{"compound": "α-quartz SiO2(10-10) with 7.6 vicinal silanols per nm²", "system": "etch step (*O)3Si(OH) + HF(g) → (*O)3SiF + H2O(g) (HF replacing OH), 1.31 nm² cell", "method": "r2SCAN+rVV10", "outward dipole difference per cell, μ_final − μ_initial, between the surfaces after and before the step, with any gaseous product desorbed [e Å]": 0.00}
{"compound": "a-In-Ga-O (cation ratio In:Ga = 1:2)", "system": "O atom (bonded to 2 In and 1 Ga; 2.79 Å from the defect) at an O vacancy holding one H (charge -1; as H on metal; the missing O was bonded to 4 In; nearest metals In at 2.0 Å, In at 2.1 Å, In at 2.2 Å, In at 2.8 Å and Ga at 3.3 Å)", "method": "r2SCAN meta-GGA", "remark": "not checked against measurements; a learned potential made the glass; metals trap two of the electrons, and in HSE06 such forms are almost never as stable as charge +1; without the cell's charged background, about 0.2 eV higher per unit of positive charge; with the core hole its sign may differ", "initial-state chemical shift of the O 1s binding energy from its mean in the defect-free film [eV]": -0.12, "O 1s BE shift (initial state only, same atom, defective minus pristine) [eV]": -0.34}
{"compound": "gaseous Co(CO)2(NO)(py)", "system": "py: pyridine", "method": "PBE0-D3(BJ)", "Co-L bond length (L bound through C) [Å]": 1.798, "closest Co-N separation between the central atom and its ligands [Å]": 1.686, "largest Co-N separation between central Co and a ligand N [Å]": 2.048, "IAO net atomic charge on the central cobalt atom [e]": 0.75, "Q_Bader of the central Co [e]": 0.80}
{"compound": "one Rh atom on free-standing monolayer InSe with one Se vacancy in the upper face", "system": "where it lands from above", "method": "r2SCAN+rVV10", "remark": "this method missed its lab check", "Δz from the sheet mid-plane (positive upward) [Å]": 2.69}